Computed values

At the MACE-MPA-0 (machine-learned potential) level, Ag2Sn3 [P-3m1, no. 164] (on the lattice of Ag2In3) shows a lowest zone-center optical phonon frequency (negative if imaginary) of 27.98 cm⁻¹. At the DFT (r2SCAN) level, β1-Cu3Al [Fm-3m] (+1.5% uniaxial strain along [111]) shows a cell volume per atom of 12.2 Å^3/atom. According to DFT (PBEsol), BaGe2LaSn2 [P-3m1, no. 164] has an E_f of -0.62 eV/atom. At the hybrid DFT (HSE06) level, Mg2Sr [Fd-3m, no. 227] shows a theoretical band gap of 0.00 eV. According to DFT (PBEsol), Mg5SSe4 [R3m, no. 160] has a harmonic average of the effective mass of holes over crystal directions of 0.610 mₑ, a G_Hill of 15.53 GPa, a polycrystalline Young's modulus (Hill) of 42.15 GPa, an elastic constant C11 of 75.24 GPa and an elastic constant C12 of 38.52 GPa. According to PET-OMat-S (machine-learned potential), Hf3O8Sn [P-43m, no. 215] has a lowest zone-center optical phonon frequency (negative if imaginary) of 94.97 cm⁻¹. According to DFT (r2SCAN), Ga2Mg3O6 [R3m, no. 160] (-2.4% biaxial strain in the (0001) plane) has a unit-cell parameter a of 3.138 Å, a lattice parameter c of 41.40 Å, a crystallographic density D_x of 4.349 g/cm³, a mean distance to the closest neighbouring atom of 1.925 Å, a shortest Mg–neighbor distance in the first coordination shell of 1.921 Å and a maximum first-shell bond length around magnesium of 1.971 Å. At the PBEsol0 level, AlAsGaIn2Sb3 [P1, no. 1] (-1% biaxial strain in the (001) plane) shows a cell volume per atom of 28.9 Å^3/atom.